Simulation summary

Task: estimate the SevenNet-l3i5 (machine-learned potential) result for neutral antisite As on the Sn sublattice in CdSnAs2 (cadmium tin arsenide) in R-3m (28-atom cell, from the pure elements).
Answer: formation energy E_f 0.2 eV

Task: estimate the MACE-MPA-0 (machine-learned potential) result for neutral antisite Se on the Te sublattice (site 3 of 3) in a sheet of Hf3SSe2Te3 (27-atom cell, from the pure elements).
Answer: formation energy E_f -0.7 eV

Q: What does DFT-PBEsol give for a neutral P-on-Sb antisite in In4SbP3 in P-43m (32-atom cell, from the pure elements)?
A: The formation energy E_f is -0.5 eV.

Task: estimate the TPSS result for the neutral H interstitial in ZnCa2N2 in I4/mmm (25-atom cell, from the pure elements) (remark: doubtful: it includes the strain energy of another functional's geometry).
Answer: formation energy E_f 0.3 eV